Computed values

## 3C-SiC (F-43m), Y on Si's site, charge +1, 2 unpaired electrons, no free-carrier scattering
PBEsol (partly with r2SCAN force constants) + T-matrix and Boltzmann transport results
remark: the same calculation in r2SCAN missed its lab check on dopants that give free carriers; the defect's scattering is probably a little low; leaves out scattering by the defect's spin or reorientation; may not be converged in the phonon mesh; from a small supercell, whose images affect the defect strongly
lattice thermal conductivity κL (300 K, 1e17 defects/cm³): 478 W m-1 K-1
lattice component of the thermal conductivity at 300 K with 1 × 10¹⁸ defects per cm³: 447 W m-1 K-1
κL at 300 K with 1 × 10¹⁹ defects/cm³: 338 W m-1 K-1
κL at 300 K with 1 × 10²⁰ defects/cm³: 155 W m-1 K-1

## product complex (PC) for Rh(CH3O)2F4 + CH3OH → Rh(CH3O)3F3 + HF (protolysis, gas phase), quartet
r2SCAN-D4//ωB97X-D3(BJ) results
remark: not checked against measurements
ΔH(298 K) relative to separated reactants: -78.9 kJ mol⁻¹

## amorphous In-Ga oxide (In:Ga = 1:1), O atom (neighbours Ga at 1.85 Å (which has 5 O), Ga at 2.02 Å (5 O), In at 2.19 Å (6 O), In at 2.31 Å (6 O)), defect-free, quenched sample 8
r2SCAN ΔSCF results
remark: not checked against measurements; a learned potential made the glass
O 1s BE shift vs. mean O BE of the defect-free film: -0.01 eV

## InP, P–P complex (P_In–P_In), charge +2, atom: P with 4 P at 2.23 to 2.26 Å, part of the defect
HSE06 ΔSCF on r2SCAN geometries results
remark: such values missed their lab check, which had only other elements; one k-point can split like atoms by about 0.3 eV
ΔEB(P 2p) relative to the perfect crystal: 3.11 eV